[harmonic transition-state theory on RPBE//rev-vdW-DF2] dissociation of adsorbed Si2H6 into 2 adsorbed SiH3 on the Si-terminated TaSi2(10-12) surface precovered with 11.8 Si per nm², 1.53 nm² cell: log10 of the backward rate constant in s⁻¹ (300 °C, per site at unit coverages) = -12.0, log10 of the reaction probability per collision from the gas (300 °C) = -17.1
[harmonic transition-state theory on r²SCAN+rVV10//rev-vdW-DF2] Ru(C2H5)(CO)2* dissociation into Ru(CO)2* and C2H5* on Ru(0001) (remark: the same calculation in rev-vdW-DF2 missed its lab check on barriers; a ligand is bound by another atom than usual): log10 of the backward rate constant in s⁻¹ (300 °C, per site at unit coverages) = 4.7
[harmonic transition-state theory on optB88-vdW//rev-vdW-DF2] dissociation of adsorbed CH3CH2I into adsorbed CH2CH2I and H on Rh(111) with 1.9 preadsorbed Cp ligands per nm², 1.57 nm² cell (remark: the same calculation in rev-vdW-DF2 missed its lab check on clean surfaces' barriers; an adsorbed state may be short-lived; only an estimate, as no saddle converged; further bonds break past the saddle): log10 of the backward rate constant in s⁻¹ (300 °C, per site at unit coverages) = 7.1
[harmonic transition-state theory on rev-vdW-DF2] Co(CO)2* ⟶ Co(CO)* + CO* on Al/Co-terminated CoAl(110) with a prior CO areal density of 6.6 per nm², 0.91 nm² cell (remark: this method missed its lab check on clean surfaces' barriers): log10 of the backward rate constant in s⁻¹ (300 °C, per site at unit coverages) = 6.4
[harmonic transition-state theory on RPBE//rev-vdW-DF2] elementary reaction Si3H8* → SiH3SiHSiH3* + H* on Si-terminated WSi2(112) (tetragonal phase) at a preadsorbed Si coverage of 9.6 nm⁻², 1.24 nm² cell (remark: the surface itself rearranges): log10 of the backward rate constant in s⁻¹ (300 °C, per site at unit coverages) = -1.6
[harmonic transition-state theory on RPBE//rev-vdW-DF2] reaction Ir(C2H4)2(acac)* + H* → Ir(C2H4)2* + Hacac* on Ir(100), Hacac: acetylacetone (enol), acac: acetylacetonate (remark: a bond is so stretched that an adsorbate may be little more than its pieces; the saddle is only one stage's, and another may be higher; DFT didn't follow the whole path; an earlier saddle may be higher): log10 of the backward rate constant in s⁻¹ (300 °C, per site at unit coverages) = -5.0
[harmonic transition-state theory on rev-vdW-DF2] elementary step Si3H8* → SiH3SiHSiH3* + H* on the Co/Si-terminated CoSi(100) surface precovered by 2.6 acac nm⁻², 1.56 nm² cell, acac: acetylacetonate (remark: this method missed its lab check on clean surfaces' barriers): log10 of the backward rate constant in s⁻¹ (300 °C, per site at unit coverages) = 10.4, log10 of the reaction probability per collision from the gas (300 °C, if the layer doesn't block it) = 0.0
[harmonic transition-state theory on RPBE//rev-vdW-DF2] *CH3CH2OH → *CH3CH2O + *H on CO*-precovered Mo(110), 10.7 CO* nm⁻², 1.12 nm² cell: log10 of the backward rate constant in s⁻¹ (300 °C, per site at unit coverages) = 3.1
[harmonic transition-state theory on RPBE//rev-vdW-DF2] reaction ScCl3* + Si* → ScCl2* + SiCl* on Sc/Si-terminated ScSi(010) (axes c < a < b) (remark: a bond is so stretched that an adsorbate may be little more than its pieces; close to its periodic image, so may depend on the cell's size): log10 of the backward rate constant in s⁻¹ (300 °C, per site at unit coverages) = 4.6
[harmonic transition-state theory on optB88-vdW//rev-vdW-DF2] surface reaction Ti(CH3)Cl3(ads) + H(ads) → Ti(CH3)Cl2(ads) + HCl(ads) on Si-terminated C49 TiSi2(021) (a < c < b setting) (remark: the same calculation in rev-vdW-DF2 missed its lab check on barriers; the surface itself rearranges; only an estimate, as no saddle converged): log10 of the backward rate constant in s⁻¹ (300 °C, per site at unit coverages) = 8.4